tetragonal BaSnZrTiO₆ [P4mm] / HSE06 / calculated lowest direct bandgap 3.421 eV
cubic Ca₂CdSeO₆ [Fm-3m] / r2SCAN (remark: doubtful: the cell is unstable against strain in DFT) / single-crystal elastic constant C11 278.1 GPa / single-crystal elastic constant C12 81.55 GPa / single-crystal elastic constant C44 -52.17 GPa
hexagonal Zr₄CdC₃ [P6₃/mmc] / PET-OMAD-S (machine-learned potential) / bulk elastic modulus 126 GPa
rhombohedral V₆NO [R-3] / PET-OMat-S (machine-learned potential) (remark: doubtful: the cell is unstable against strain in DFT) / shear modulus (VRH average) 51.48 GPa / VRH-averaged elastic modulus E 124.1 GPa / single-crystal elastic constant C11 150.0 GPa / single-crystal elastic constant C12 47.67 GPa / single-crystal elastic constant C13 23.16 GPa / single-crystal elastic constant C33 146.7 GPa
hexagonal H₄CoNBr₃ [P6₃] / PBEsol / formation enthalpy -0.57 eV/atom
Zr2InN [P63/mmc], -1% uniaxial strain along [0001] / HISS / density of states N(E) averaged over approximately E_F ± 0.2 eV 0.332 states/eV per atom / E_strained − E_unstrained 0.962 meV/atom / uniaxial stress (tension positive) -2.122 GPa
orthorhombic IrCoNi₂Al₄ [Pmmm] / PBEsol / net spin moment 0.07 μ_B/atom
rhombohedral Ga₇N₃As₄ [R3m] / BLYP (remark: doubtful: it includes the strain energy of another functional's geometry) / formation enthalpy -0.10 eV/atom